Crystal  System  Theory  Remark  log10 of the equilibrium fractional coverage by the intact molecule at 250 °C, ignoring reactions
clean (100) surface of TiN  bis(dimethylamino)dimethylsilane adsorbed, 1.16 nm² supercell, gas pressure 10 Pa  transition-state theory on rev-vdW-DF2//r2SCAN+rVV10  not checked against measurements  -6.0
methylated amorphous SiO2 (a model of SiOCH), with 2.8 Si-CH3 and 1.4 OH per nm²  methylsilane adsorbed, 1.45 nm² cell, gas at 10 Pa  transition-state theory on HSE06-D3(BJ)//r2SCAN+rVV10  not checked against measurements; one patch of a glass that a learned potential made; the slab may have a lower form  -6.5
OH-terminated amorphous TiO2 (4.1 OH nm⁻²)  HfCl4 adsorbed on a full inhibitor layer of (dimethylamino)trimethylsilane (bound by SiMe3(NMe2) + H* → SiC3H9* + C2H7N; 3.4 per nm²), 1.46 nm² supercell, gas pressure 10 Pa  transition-state theory on rev-vdW-DF2//r2SCAN+rVV10  not checked against measurements; it binds more strongly between the inhibitors; one patch of a glass that a learned potential made; rates may be too high at low temperature; with estimated vibrations  -9.5
a-Si3N4 with 4.3 NH2/nm² and 4.3 NH/nm²  dichlorobis(cyclopentadienyl)hafnium adsorbed on a full inhibitor layer of acetic acid (bound by AcOH + NH2* → C2H3O2* + NH3; 4.3 per nm²), less one molecule per cell,, 1.16 nm² supercell, gas pressure 10 Pa  transition-state theory on optB88-vdW//r2SCAN+rVV10  not checked against measurements; one patch of a glass that a learned potential made; the slab has a lower form; with estimated vibrations  -2.6
OH-terminated amorphous Ta2O5 (4.7 OH nm⁻²)  HfCl4 adsorbed on a full inhibitor layer of aniline (bound by aniline + OH* → C6H6N* + H2O; 3.9 per nm²), less one molecule per cell,, 1.27 nm² supercell, gas pressure 10 Pa  transition-state theory on r2SCAN+rVV10  not checked against measurements; one patch of a glass that a learned potential made; the slab has a lower form; with estimated vibrations  -2.7
bare W(110)  ethanol adsorbed, 1.13 nm² cell, gas at 10 Pa  transition-state theory on optB88-vdW//r2SCAN+rVV10  not checked against measurements  -3.2
hydroxylated monoclinic ZrO2 (-111) surface with a bridging OH density of 4.5 nm⁻²  tetrakis(dimethylamido)hafnium adsorbed on a full inhibitor layer of butanethiol (bound by BuSH + OH* → C4H9S* + H2O; 3.0 per nm²), less one molecule per cell,, 1.33 nm² supercell, gas pressure 10 Pa  transition-state theory on ωB97M-V//r2SCAN+rVV10  not checked against measurements; with estimated vibrations  -4.5
OH-terminated amorphous Al2O3 (7.2 OH nm⁻²)  Mo(CO)6 adsorbed on a full inhibitor layer of acetic acid (bound by AcOH + OH* → C2H3O2* + H2O; 5.4 per nm²), less one molecule per cell,, 1.11 nm² supercell, gas pressure 10 Pa  transition-state theory on HSE06-D3(BJ)//r2SCAN+rVV10  not checked against measurements; one patch of a glass that a learned potential made; the reference layer relaxed to a lower form; the slab has a lower form; with estimated vibrations  -6.2
bare WC(0001), ending in W  MoCl5 adsorbed, 0.88 nm² cell, gas at 10 Pa  transition-state theory on rev-vdW-DF2//r2SCAN+rVV10  not checked against measurements; a lower, reacted state exists; the adsorbed molecule has a nearly broken bond  0.0
pristine Ru(0001)  RuO4 adsorbed on a full inhibitor layer of bis(dimethylamino)dimethylsilane (bound by SiMe2(NMe2)2 → SiC6H17N2* + ½ H2; 1.9 per nm²), less one molecule per cell,, 1.57 nm² supercell, gas pressure 10 Pa  transition-state theory on rev-vdW-DF2//r2SCAN+rVV10  not checked against measurements; with estimated vibrations  0.0
Cl-terminated Si(100)-(2×1), one Cl per surface dimer atom  GeCl4 adsorbed, 1.18 nm² supercell, gas pressure 10 Pa  transition-state theory on r2SCAN+rVV10  not checked against measurements  -9.8
OH-terminated amorphous HfO2 (6.7 OH nm⁻²)  (cyclopentadienyl)tris(dimethylamido)hafnium adsorbed on a full inhibitor layer of methanethiol (bound by MeSH + OH* → CH3S* + H2O; 3.3 per nm²), less one molecule per cell,, 1.19 nm² supercell, gas pressure 10 Pa  transition-state theory on ωB97M-V//r2SCAN+rVV10  not checked against measurements; one patch of a glass that a learned potential made; with estimated vibrations  -2.7